Crystal  Space group  Case  Functional  ΔE_Q(Ir) [mm/s]  zz component of the Ir electric-field-gradient tensor in its principal axis system [×10²¹ V/m²]  Quadrupole asymmetry parameter for iridium
Na₆IrO₈  P1̄  193Ir nuclear gamma resonance (NGR) spectrum  r²SCAN  -2.18  -14.0  0.22
SnZnIr₂  I4/mmm  193Ir nuclear gamma resonance (NGR) spectrum  r²SCAN  2.38  15.5  0.00